Computed values

formula & case & theory & remark & activation barrier, largest rise from a minimum to a saddle [eV] & relative energy of the TS (separated reactants = 0) [eV] & Eb,rev (largest rise from a minimum to a transition state) [eV] & overall Ea (max. rise from any state to a later state, incl. desorption) [eV] \\
\hline
α-cristobalite SiO2(101) with a single-silanol density of 4.9 nm⁻² & reaction O-Si(SiCl3)Cl2* + tBuOH → O-Si(SiCl3)Cl(OtBu)* + HCl (co-reactant's ligand exchange; following O-H* + Si2Cl6 → O-Si(SiCl3)Cl2* + HCl; the grafted Si is bonded to one O of the surface; SiCl3 = trichlorosilyl), simulation cell of area 1.63 nm² & HSE06-D3(BJ)//r2SCAN+rVV10 & r2SCAN+rVV10 missed its lab check on barriers; a higher saddle may lie on the way & 0.72 & -0.13 & 0.64 & 0.72 \\